DFT results

HISS run on an N vacancy with added F near the interface of Al2O3 on Al0.25Ga0.75N(0001), 1.5 Å into the Al0.25Ga0.75N from interface 1, the Ga face, (0001), of Al0.25Ga0.75N against Al2O3 (remark: one site in one model; the defect moves or rebonds away from this site; not checked against measurements) finished: final-minus-initial energy of the passivation reaction, exchanging atoms with molecular F₂, at EF = Ev + Eg/2 of Al₀.₂₅Ga₀.₇₅N = -3.81 eV, HF-based passivation reaction energy with 1/2 H₂ by-product (negative if exothermic), Fermi energy at mid-gap of Al₀.₂₅Ga₀.₇₅N = -0.77 eV
HISS run on V_O + F near the interface of a-Al₂O₃ on a-SiO₂, 0.5 Å into the amorphous SiO2 from interface 1 (remark: one site in one model; includes a wider rearrangement of the stack; not checked against measurements) finished: reaction energy of passivation with F₂ as the atomic reservoir, EF at midgap of amorphous Al₂O₃ (negative if exothermic) = -5.63 eV, reaction energy for passivating the defect with HF and liberating 1/2 H₂, Fermi level at the middle of the amorphous Al₂O₃ band gap (exothermic negative) = -2.59 eV
HSE run on N vacancy with 2 F atoms added near the interface between SiO₂ and the polar faces of GaN, 1.3 Å into the GaN from interface 1, the Ga face, (0001), of GaN against SiO2 (remark: one site in one model; the defect moves or rebonds away from this site; includes a wider rearrangement of the stack; a lower state of another sort isn't counted; its rebonding leaves an atom further out short of a bond; not checked against measurements) finished: final-minus-initial energy of the passivation reaction, exchanging atoms with molecular F₂, at EF = Ev + Eg/2 of GaN = -6.96 eV, passivation reaction energy (negative if exothermic) from 2 HF, releasing H2 (Fermi level at mid-gap of GaN) = -1.15 eV
r²SCAN run on nitrogen dangling bond with three Ga neighbours plus an added F atom, near the interface of Si₃N₄ grown on the polar faces of GaN, 1.0 Å into the GaN from interface 2, the N face, (000-1), of GaN against Si3N4 (remark: one site in one model; the site was built around H, so may be tight; a lower structure may be missing; the passivant doesn't stay bonded at the defect; the defect moves or rebonds away from this site; its depth differs with its charge; not checked against measurements) finished: final-minus-initial energy of the passivation reaction, exchanging atoms with molecular F₂, at EF = Ev + Eg/2 of GaN = -1.92 eV, HF-based passivation reaction energy with 1/2 H₂ by-product (negative if exothermic), Fermi energy at mid-gap of GaN = 0.89 eV